Formula  Case  Functional  Remark  Result
CH3CCHCCH2* ⟶ CH2CCHCCH2* + H* at the Si-terminated (011) facet of PtSi (lattice constants b < a < c)  -  harmonic transition-state theory on r2SCAN+rVV10//rev-vdW-DF2  the same calculation in rev-vdW-DF2 missed its lab check on barriers  log10 of the forward rate constant in s⁻¹ (200 °C) -3.9; log10 of the forward rate constant in s⁻¹ (300 °C) -1.0; log10 of the forward rate constant in s⁻¹ (400 °C) 1.1; log10 of the backward rate constant in s⁻¹ (300 °C, per site at unit coverages) 3.4
tetragonal (P42/nmc) HfO2 with Al on 6.25% of the cation sites and compensating vacancies on 1.56% of the O sites  stress-free, one quasi-random Hf30Al2O63 cell  r2SCAN+rVV10  the tetragonal cell is distorted, and is tetragonal only on average  mean Born effective charge of Al 3.09 e; mean Born effective charge of Hf 5.17 e; mean Born effective charge of O -2.56 e